Rh2Co3Ni(11-20) slab [No. 156], t_film = 7.7 Å; r2SCAN; magnetization M 1.36 μB per atom
Ta2W4Ga7B [No. 5]; PET-OMAD-S (machine-learned potential); formation energy per atom 0.24 eV per atom
PbHgZn2Te4 [Pmm2], neutral Te vacancy (next to 2 Hg and 2 Zn), 32-atom cell, from the pure elements; LDA (remark: doubtful: it includes the strain energy of another functional's geometry); ΔEf 2.22 eV
Fe5GaSn2 [Cmmm]; PBEsol (remark: doubtful: the cell and its end members may not have kept one structure); alloy formation enthalpy from the Cmmm parent compounds Fe5Ga3 and Fe5Sn3 10.24 meV per atom
Ag2In2SiS6 [No. 9]; r2SCAN+D3(BJ)-ATM; calculated largest energy gap near the Fermi level 1.447 eV; calculated energy separation between the highest filled and lowest empty states 1.447 eV [expt.: optical gap 2.0 eV (single crystal, 300 K, at fixed absorption level 300 cm-1, optical transmission)]
La8Sn5Te [No. 82], neutral La vacancy defect (VLa) (site 1 of 2), 28-atom supercell, elemental reference states; PBEsol; ΔEf 2.39 eV
TiNi2Cu [P4/mmm], (110) surface, 6.4 Å film; HSE06 (remark: doubtful: it includes the strain energy of another functional's geometry); γ_surf 1.84 J m-2
CdZn2SSe2 [No. 119]; r2SCAN+D4; mean atomic volume 23.2 Å³ per atom
Nb4Pt5Ge5 [P1], neutral Ge vacancy (4-fold site), 28-atom cell, from the pure elements; rVV10 (remark: doubtful: it includes the strain energy of another functional's geometry); ΔEf 3.47 eV
Ni3Fe [No. 129], Pd substitutional on Ni (PdNi) (site 1 of 3), doped with 4.17% palladium; PBEsol; density of electronic states g(E) within roughly 0.4 eV on either side of the Fermi level 1.329 states/eV per atom; spin polarisation of the electronic states near the Fermi level -43.30 %; total magnetic moment per cell 33.34 Bohr magnetons; maximum local spin moment 2.401 Bohr magnetons
MgHfO3 [R-3]; PBEsol (remark: doubtful: two programs disagree under PBEsol); electron band mass 0.53 m0
SrAuBi(11-20) slab [No. 186], t_film = 4.8 Å; HSE06; valence band maximum below the vacuum level 4.01 eV
Co2Pt2Cu5 [Imm2]; r2SCAN; avg. distance from Pt to its 12 NNs 2.623 Å
Zr2Ga [No. 194], neutral Ga vacancy defect (VGa), Ga-rich limit, 36-atom supercell; PET-OMat-S (machine-learned potential); ΔEf 3.06 eV
V3MnGa2C2 [No. 156], neutral Mn vacancy defect (Va_Mn), cell size N_atoms = 32; r2SCAN; density of electronic states g(E) within roughly 0.4 eV on either side of the Fermi level 0.432 states/eV per atom; spin polarisation of the electronic states near the Fermi level -7.66 %; maximum local spin moment 2.586 Bohr magnetons
wurtzite-derived Mg2SbN3(100) slab, t_film = 10.3 Å; HSE06; calculated smallest valence-to-conduction band gap at the same k-point 2.745 eV
NbF4 (niobium tetrafluoride) [No. 139], sheet, 1-layer; HSE06+D3(BJ) (remark: doubtful: it includes the strain energy of another functional's geometry); formation energy per atom -2.87 eV per atom
NbMoGe4(100) slab [No. 12], t_film = 12.5 Å; r2SCAN; γ_surf 1.36 J m-2
Pb2RuBiO6, (001) film, slab thickness of about 8 Å, indexed in the ordered cell, Pb atoms nearest the surface replaced with Ba; HSE06; calculated VBM–CBM gap 1.74 eV
CaRhGeSi2(100) slab [No. 107], t_film = 8.3 Å; PBEsol; workfunction 4.03 eV
ScCu6O8 [No. 225], neutral interstitial Cu (Cu_i), 60-atom supercell, elemental reference states; r2SCAN; ΔEf 1.93 eV
Ag9Al2Sn [No. 123], neutral Ag vacancy defect (VAg) (site 2 of 4), 24-atom supercell, elemental reference states; r2SCAN+SOC (remark: doubtful: it includes the strain energy of another functional's geometry); ΔEf 0.81 eV
Ca5Mg3C16 [No. 69]; vdW-DF (remark: doubtful: it includes the strain energy of another functional's geometry); formation energy per atom -0.09 eV per atom
InGa3P3Sb [P3m1], (11-20) surface, 6.0 Å film; PBEsol; γ_surf 0.60 J m-2